DFT results

## InSiTe₃ (space group P3̄1m), (0001) in-plane biaxial strain of +2.4%
HSE03 results
calculated energy band gap: 0.8 eV

## Ra₃S₄Sr (space group Cmmm)
r2SCAN results
remark: doubtful
me*: 0.46 m_0

## Al₂BaGa₂O₈Sr (space group P3̄)
r2SCAN results
remark: without LO-TO splitting
highest Γ-point phonon frequency: 908 1/cm

## Pt₅Sr (space group P6/mmm), (101̄0) in-plane biaxial strain of -1.2%
HSE06 results
electronic density of states near the Fermi level (within about 0.2 eV): 0.465 states/eV per atom
E_strained − E_unstrained: 5.494 meV/atom
average in-plane normal stress (+ tensile, − compressive): -3.971 GPa